Q: What does rev-vdW-DF2 give for butanal adsorbed on bare W(110) (molecular adsorption, coverage 0.88 nm⁻²)?
A: The minimum O-W distance between adsorbate O and surface W is 2.09 Å.

Q: What does r2SCAN+rVV10 give for acetone adsorbed on bare monoclinic WO3(001) (molecular adsorption, coverage 0.92 nm⁻²)?
A: The minimum O-W distance between adsorbate O and surface W is 2.24 Å, the largest C-C bond length change upon adsorption is -0.025 Å and the largest Δr(C–O) upon adsorption is 0.021 Å.